Simulation summary

## monoclinic Cu2ZnTiS2Se2 (C2, No. 5)
optPBE-vdW results
remark: doubtful: it includes the strain energy of another functional's geometry
relative energy vs. Fmm2 ordering: -0.867 meV/atom

## A15 Nb3Si (Pm-3n), +1.6% uniaxial strain along [001]
r2SCAN results
ρ: 7.659 g/cc
mean nearest-neighbour distance: 2.600 Å
minimum distance from Si to its nearest neighbors: 2.846 Å
distance from Si to its farthest first-shell neighbor: 2.871 Å
strain averaged over the two transverse directions: -0.506 %
measured: unstrained Nb3Si (Ni3P type): density 7.3 g/cm³

## cubic cobalt aluminide (CoAl) (P213, No. 198)
MS2 results
remark: doubtful: the gap is so narrow that the bands may be crossed or inverted
theoretical band gap Eg: 0.1 eV
measured: CoAl (Pm-3m): band gap 0 eV (metallic, no gap)

## Al3S4 (C2/m)
r2SCAN results
ρ: 2.819 g/cc
mean nearest-neighbour distance: 2.393 Å
cell parameter a: 11.75 Å
unit-cell parameter b: 3.491 Å
lattice parameter c: 6.095 Å
lattice angle β of the conventional cell: 99.89 °

## monoclinic C3HClTe3 (P21/c, No. 14), at 4 GPa
DSH results
theoretical band gap Eg: 1.2 eV

## tetragonal Sr2ZrPt3Sb4 (P-4m2, No. 115), +2.4% biaxial strain in the (001) plane, other dimensions held
TM results
theoretical band gap Eg: 0.0 eV

## tetragonal NbPt5Cu2 (I4/mmm, No. 139)
MS-PBEl results
remark: doubtful: the average over energy may be far from the value at the Fermi level itself, and can even change the other way
N(E) within ~0.2 eV of EF: 0.494 states/eV per atom

## monoclinic VHf2SeS5 (Cm, No. 8), at 2 GPa
r2SCAN+rVV10 results
theoretical band gap Eg: 0.0 eV